First-principles data

O9Re2V (space group No. 36) by r2SCAN+U+rVV10 => shear modulus 24.7 GPa, elastic modulus 60.6 GPa, Poisson ratio 0.23, density 5.27 g/cm^3, B 34.4 GPa, A^U 0.47
CaO7Ti2Zr (space group No. 5) by r2SCAN shifted to the HSE06 gap => refractive index n (λ → ∞) 1.95, high-frequency relative permittivity 3.81, optical constant n at 589 nm 2.00, Δn (long-wavelength limit) 0.027, birefringence value (Δn) at λ = 589 nm 0.032, Abbe no. 31
GaS2Sc (space group No. 194) by r2SCAN shifted to the HSE06 gap => refractive index for 589 nm light polarised normal to the c axis 3.11, refractive index along the c axis at 589 nm 3.35
Co2InY6 (space group No. 71) by r2SCAN => volume per atom 25.8 Å³/atom
VCoRuSi (space group F-43m) by HSE06 => theoretical smallest direct gap 1.00 eV
Cu2HfZn (space group No. 194) by r2SCAN => electric field gradient Vzz at Hf -10.5 ×10²¹ V/m², quadrupole asymmetry parameter for hafnium 0.00, magnitude of the Hf quadrupole coupling constant 859 MHz, maximum hafnium nuclear quadrupole resonance (NQR) frequency 184 MHz, electric field gradient Vzz at Cu -0.18 ×10²¹ V/m², quadrupole asymmetry parameter for copper 0.00
InO6SnSr2 (space group No. 14) by r2SCAN => O spin moment magnitude (with SOC) 0.16 Bohr magnetons, total spin magnetic moment with spin-orbit coupling 1.00 μB per formula unit
Na3O6ScTm2 (space group No. 12) by r2SCAN => electron effective mass along b 0.91 m0, electron effective mass at 6° from the normal to the bc plane 1.1 m0, electron effective mass at 6° from the c axis 1.5 m0
WPt9Al2 (space group P4/mmm) by r2SCAN => W 5d orbital occupancy per atom 4.8, centroid of the occupied W 5d PDOS (EF = 0) -4.23 eV, Pt 5d orbital occupancy per atom 8.9, centroid of the occupied Pt 5d PDOS (EF = 0) -3.97 eV, Al 3p orbital occupancy per atom 2.1, centroid of the occupied Al 3p PDOS (EF = 0) -5.17 eV
MoO6Tm2 (space group No. 15) by r2SCAN => electron effective mass at 4° from the c axis 3.9 m0, electron effective mass at 4° from the normal to the bc plane 30 m0, electron effective mass along b 50 m0
ZrTiSe4 (space group P2/m) by r2SCAN+rVV10 => ε2^inter(0.5 eV) 1.1, ε2^inter(0.75 eV) 4.9, ε2^inter(1 eV) 8.8, ε2^inter(1.25 eV) 11, ε2^inter(1.5 eV) 18, ε2^inter(2 eV) 15
CuGa2Pd3 (space group No. 72) by r2SCAN => L* 80, redness (a*) 2, CIE b* 4, CIELAB chroma C* 5
GaPd3 (space group No. 63) by r2SCAN => ε2^inter(0.5 eV) 40, ε2^inter(0.75 eV) 36, ε2^inter(1 eV) 33, ε2^inter(1.25 eV) 30, ε2^inter(1.5 eV) 24, ε2^inter(2 eV) 17
AgAu3Zn5 (space group No. 193) by r2SCAN => volume per atom 15.7 Å³/atom
CaYMn2O6 (space group Pmc21) by r2SCAN+U => volume scaling exponent of the magnetic moment 0.45, B 185 GPa
AlNi9Ti2 (space group No. 123) by r2SCAN => magnetic polarization J 0.043 T, P(EF) -70 %
Br4I2Rb2Ta (space group No. 69) by r2SCAN+rVV10 => mean Bader charge on rubidium atoms 0.86 e, mean Bader charge on tantalum atoms 1.96 e, mean Bader charge on iodine atoms -0.58 e, mean Bader charge on bromine atoms -0.63 e
Bi2Cs3Y (space group No. 72) by r2SCAN+rVV10 => formation energy relative to the convex hull 10 meV/atom, cohesive energy 2.69 eV atom⁻¹, density 4.89 g/cm^3, energy of formation including the spin-orbit interaction -0.716 eV atom⁻¹
Ac2INi2 (space group No. 187) by r2SCAN+rVV10 => mean Bader charge on actinium atoms 1.43 e, mean Bader charge on nickel atoms -1.00 e, mean Bader charge on iodine atoms -0.87 e
Ag2Br8Sr3 (space group No. 12) by r2SCAN => r²SCAN energy gap without spin-orbit interaction 3.27 eV
NbPdPt6 (space group No. 69) by r2SCAN => theoretical band gap 0.00 eV
Ca2La2MgO12Ti3 (space group No. 1) by r2SCAN => formation energy relative to the convex hull 14 meV/atom, cohesive energy 6.59 eV atom⁻¹, density 5.08 g/cm^3
PbHo2S4 (space group Pnma) by r2SCAN => mh* along b 1.5 m0, c-axis hole effective mass 1.9 m0, hole effective mass along the a axis 2.9 m0
CuLaP2Zn (space group No. 156) by r2SCAN => energy offset between the first and second valence bands 0.00 eV
La4SbSe2Te (space group No. 74) by r2SCAN+rVV10 => shortest La–Se bond length 3.05 Å, shortest La–Sb bond length 3.20 Å, shortest La–Te bond length 3.25 Å
Ho3ReB7 (space group Cmcm) by r2SCAN => Re local moment (4f moments not included) 0.12 Bohr magnetons
RhPd3 (space group I4/mmm) by r2SCAN => free-carrier plasma energy without interband screening 6.18 eV, minimum unscreened ħω_p over polarizations 5.37 eV, lowest plasmon energy 8.01 eV, −ε1/ε2 at 633 nm 0.77, percentage of solar radiation absorbed by an opaque slab 24 %, T_vis of a 10 nm film 17 %
CuHf4Si (space group No. 124) by r2SCAN => magnitude of the Cu quadrupole coupling constant 16.6 MHz, maximum copper nuclear quadrupole resonance (NQR) frequency 8.32 MHz, electric field gradient Vzz at Si 4.40 ×10²¹ V/m², quadrupole asymmetry parameter for silicon 0.00
VPO4·H2O (space group No. 15) by r2SCAN+U shifted to the HSE06 gap => refractive index n (λ → ∞) 1.74, high-frequency relative permittivity 3.02, optical constant n at 589 nm 1.77, Δn (long-wavelength limit) 0.189, birefringence value (Δn) at λ = 589 nm 0.210, Abbe no. 35
C14H14Mn2N2O16P2 (space group P-1) by r2SCAN+rVV10 => highest spin moment in any atom-centred sphere 4.20 Bohr magnetons
Ni11Ge2Se4 (space group P4mm) by r2SCAN+rVV10 => magnetic polarization J 0.002 T, P(EF) -12 %
KTlCuBr4 (space group P21/m) by r2SCAN+rVV10 => hole eff. mass (3° from a) 2.5 m0, hole effective mass at 3 degrees from the direction perpendicular to the ab plane 2.8 m0, mh* along b 7.5 m0